Within r²SCAN, tetragonal Zn4Ni5Mn (No. 123) is found to have a saturation magnetic polarisation Js of 0.55 T and a spin polarisation at the Fermi level of 1 %.
Within r2SCAN+U+rVV10, monoclinic Fe2CaRbCl8 (No. 12) is found to have a saturation magnetic polarisation Js of 0.30 T and a spin polarisation at the Fermi level of -100 %.
triclinic Ag3MnI6O18 (No. 2) was studied in r²SCAN, where its saturation magnetic polarisation Js equals 0.11 T.
Within r2SCAN+U, triclinic Cu2Fe3TiP6O24 (No. 1) is found to have a saturation magnetic polarisation Js of 0.12 T and a spin polarisation at the Fermi level of -10 %.
Within r²SCAN, HfCo4Au (F-43m) is found to have a saturation magnetic polarisation Js of 0.92 T and a spin polarisation at the Fermi level of -50 %.
Within r²SCAN, cubic Cu6CeO8I (No. 225) is found to have a saturation magnetic polarisation Js of 0.058 T and a spin polarisation at the Fermi level of 97 %.
monoclinic OsRuCa2O6 (No. 11) was studied in r²SCAN, where its saturation magnetic polarisation Js equals 0.41 T and its spin polarisation at the Fermi level equals -99 %.
Within r2SCAN+U, LiUBr5 (C2/c) is found to have a saturation magnetic polarisation Js of 0.090 T.
monoclinic Al2YBa3O8 (No. 13) was studied in r²SCAN, where its saturation magnetic polarisation Js equals 0.052 T.
Within r²SCAN, monoclinic RhHgTeO6 (No. 15) is found to have a saturation magnetic polarisation Js of 0.10 T.
orthorhombic Sr2RbF6 (No. 69) was studied in r²SCAN, where its saturation magnetic polarisation Js equals 0.072 T and its spin polarisation at the Fermi level equals -99 %.
monoclinic CoLa2GeN (No. 11) was studied in r²SCAN, where its saturation magnetic polarisation Js equals 0.16 T and its spin polarisation at the Fermi level equals -51 %.